Computed values

At the r2SCAN meta-GGA level, cubic VSi (space group F-43m) shows an electronic density of states near the Fermi level (within about 0.4 eV) of 1.176 states/eV per atom, a spin polarization P close to the Fermi level of 69.38 %, a largest single-site spin moment (m_max) of 1.004 μ_B and an energy relative to the Cmmm phase of 1340 meV/atom.
According to r2SCAN meta-GGA, orthorhombic TiMo2TaTe8 (space group Pmm2) has an electronic density of states near the Fermi level (within about 0.4 eV) of 0.551 states/eV per atom.
At the PW91 level, SnPbGeSi (space group Pmm2) shows an electronic density of states near the Fermi level (within about 0.4 eV) of 0.095 states/eV per atom.
At the DFT (PBEsol) level, HfZrFe2Al2 (space group P-62m) shows an electronic density of states near the Fermi level (within about 0.4 eV) of 0.851 states/eV per atom, a spin polarization P close to the Fermi level of 3.14 % and a largest single-site spin moment (m_max) of 0.616 μ_B.